formula; system; functional; remark; formation energy ΔE_f with the Fermi level at the center of the bandgap [eV]; most stable charge state with the Fermi level at midgap [e]
m-zirconia; cadmium substitutional on zirconium (CdZr), Δμ_i = 0 for all elements, relative to the elemental phases; rev-vdW-DF2 with HSE06 band edges; not checked against measurements; 7.97; -2